DFT results

crystal, symmetry, system, theory, result
BaPbTi2O6, I4mm, -, r²SCANh, electronic contribution to the dielectric constant 5.39; wavenumber of the lowest optical phonon at the Γ point 80 1/cm; wavenumber of the highest vibrational mode at the Brillouin zone center with TO–LO splitting 826 1/cm
barium bismuth hydride (Ba2BiH2), "I4/mmm, tetragonal", -, DFT-PBEsol, computed bandgap 0.00 eV
ScSbSe, "P4/nmm, tetragonal", -, "the Boltzmann equation for a metal (r²SCAN, scaled by Ziman's formula, with PBEsol's spin-orbit correction)", Ziman resistivity ρe-ph at T = 77 K 2.69 micro-ohm cm
intermetallic Ti2Pt15Sn3, "R-3m, rhombohedral", -, DFT-r2SCAN, theoretical density 17.72 g/cm³; energy relative to the most stable decomposition products 31 meV/atom; cohesive energy (E_coh) 5.77 eV/atom; D(EF) 0.24 per eV per atom
CaLa4Ti4O15, P-3c1, -, "PBEsol, of the electrons alone, at long wavelengths", refraction index 2.474; optical anisotropy Δn 0.130
molybdenum aluminum germanide (Mo3Al2Ge4), "C2, monoclinic", -, DFT-r2SCAN, volume per atom 15.0 Å3/atom
RbTe2O6, C2/m, -, DFT-r2SCAN, volume per atom 15.0 Å3/atom
indium aluminum fluoride (In2AlF9), "P321, trigonal", -, DFT-r2SCAN, magnetization M 0.00 μB per atom
radium praseodymium copper sulfide (RaPrCuS3), "Cmcm, orthorhombic", (010) surface, r²SCAN+rVV10, E_surf 0.88 J/m²
intermetallic Ag4ZnAl3, "P-6m2, hexagonal", -, DFT-r2SCAN, "root mean square Fermi velocity 10.10 10⁵ m/s; a-axis plasma frequency 6.08 eV; ωp,b 6.08 eV; intraband plasma frequency for c-axis polarisation 6.68 eV"
SrMn(CO3)2, P-1, -, r²SCAN+U, theoretical density 3.63 g/cm³; energy relative to the most stable decomposition products 18 meV/atom
intermetallic Ti3Mo5Rh2, "P4/mmm, tetragonal", (105) surface, DFT-r2SCAN, vacuum work function 4.45 eV
BaSr3Mn4O12, R-3m, -, r²SCAN+U, wavenumber of the lowest optical phonon at the Γ point 77 1/cm
Ti4VC5, I4/m, (001) surface, DFT-r2SCAN, E_surf 1.59 J/m²
rhodium boride (Rh3B2), "R-3c, rhombohedral", -, DFT-r2SCAN, theoretical density 9.96 g/cm³; energy relative to the most stable decomposition products 48 meV/atom; cohesive energy (E_coh) 6.07 eV/atom; D(EF) 0.67 per eV per atom
NaBiFeTaO6, "R3, rhombohedral", -, "HSE06, on the structure from r²SCAN+U", electronic contribution to the dielectric constant 5.02